With HSE06, we obtain for F(i) in Te2O3F2 (space group P-1, triclinic) a transition level ε(+/-) measured from the VBM of 2.11 eV and a transition level ε(+/-) measured down from the CBM of 2.54 eV.
Calculations on Ho(Cd) in Cd4ZnS5 (space group R3m, rhombohedral) (Wyckoff site 3a, x = 0, y = 0, z = 0) with HSE06 (remark: 4f levels left out) yield a transition level ε(+/0) measured from the VBM of 2.17 eV and a transition level ε(+/0) measured down from the CBM of 0.03 eV.
With HSE06, we obtain for interstitial H in Li7TaO6 (space group R3) a transition level ε(+/-) measured from the VBM of 4.37 eV and a transition level ε(+/-) measured down from the CBM of 1.73 eV.
Calculations on V(K) in potassium hexahydroxyplumbate (space group R-3, rhombohedral) with r2SCAN with HSE06 band edges (remark: further charges may be stable) yield a transition level ε(0/-) measured from the VBM of 1.55 eV and a transition level ε(0/-) measured down from the CBM of 2.25 eV.
With r2SCAN with HSE06 band edges, we obtain for V(N) in Ga27As26N (space group P1, triclinic) a transition level ε(+/-) measured from the VBM of 0.63 eV and a transition level ε(+/-) measured down from the CBM of 0.44 eV.
Calculations on Ga vacancy in Ag2InGaTe4 (space group I-4) with r2SCAN+rVV10 with HSE06 band edges (remark: further charges may be stable) yield a transition level ε(0/-) measured from the VBM of 0.07 eV, a transition level ε(0/-) measured down from the CBM of 1.06 eV, a transition level ε(-/3-) measured from the VBM of 0.70 eV and a transition level ε(-/3-) measured down from the CBM of 0.43 eV.
Calculations on Li(Sr) in Sr2TaN3 (space group Cmc2_1, orthorhombic) with HSE06 (remark: further charges may be stable) yield a transition level ε(0/-) measured from the VBM of 0.55 eV and a transition level ε(0/-) measured down from the CBM of 2.73 eV.
Calculations on V(O) in α-quartz silicon(IV) oxide (space group P3_221, trigonal) with r2SCAN with HSE06 band edges (remark: further charges may be stable) yield a transition level ε(2+/0) measured from the VBM of 2.42 eV and a transition level ε(2+/0) measured down from the CBM of 5.36 eV.
Calculations on P on Se's site in RbBSe3 (space group P21/c) (site 4e at 0.44 0.68 0.68) with HSE06 yield a transition level ε(+/0) measured from the VBM of 0.68 eV, a transition level ε(+/0) measured down from the CBM of 1.82 eV, a transition level ε(0/-) measured from the VBM of 0.94 eV and a transition level ε(0/-) measured down from the CBM of 1.56 eV.
With r2SCAN+rVV10 with HSE06 band edges, we obtain for F(Se) in AsSe2 (space group C2, monoclinic) (multiplicity 4, Wyckoff letter c, fractional position 0.17, 0.79, 0.85) (remark: further charges may be stable) a transition level ε(+/-) measured from the VBM of 1.00 eV and a transition level ε(+/-) measured down from the CBM of 0.76 eV.
With r2SCAN with HSE06 band edges, we obtain for Ga(Zn) in defect chalcopyrite zinc selenogallate a transition level ε(+/0) measured from the VBM of 2.40 eV, a transition level ε(+/0) measured down from the CBM of 0.12 eV, a transition level ε(0/-) measured from the VBM of 2.43 eV and a transition level ε(0/-) measured down from the CBM of 0.09 eV.
With DD-RSH-CAM, we obtain for Cu(i) in LaCuSe2 (space group P2_1/c, monoclinic) a transition level ε(+/0) measured from the VBM of 1.89 eV and a transition level ε(+/0) measured down from the CBM of 0.02 eV.